Computed values

With HSE06 hybrid DFT, we obtain for tetragonal LiSr2AuO4 [P4/mmm, #123] ((001) biaxial strain, ε = +1%) a strain normal to the (001) plane of -0.350 %.
Calculations on NaHoO2 [C2/m] (P2/m order with 50% unlike pairs) with HSE06 hybrid DFT yield a largest spin moment on one atom of 3.954 μB.